Compound & Symmetry & Case & Theory & Energy of substitution [eV] \\
\hline
IrPtSn4 & P4/mmm & Cu substituting for Ir, 1 in 4 & hybrid DFT (HSE06) & 1.7 \\